DFT results

Task: estimate the r2SCAN meta-GGA result for an O atom (bonded to 3 In and 1 Zn; 3.98 Å from the defect) at interstitial H (charge +1; as a hydroxyl; nearest metals Ga at 2.4 Å, In at 2.5 Å, Ga at 2.5 Å, Ga at 2.8 Å and Ga at 3.0 Å) in In-Ga-Zn oxide (amorphous, 2:3:1 metal atomic ratio) (remark: such values missed their lab check; a learned potential made the glass; includes a lasting rearrangement of the glass).
Answer: ¹⁷O C_Q 2.90 MHz and EFG asymmetry parameter η 0.54